Computed values

formula & symmetry & system & functional & surface formation energy [J m⁻²] \\
\hline
(11-20) trigonal AlGa2As2Sb surface & #156 & 4.1 Å thin film & r²SCAN & 0.52 \\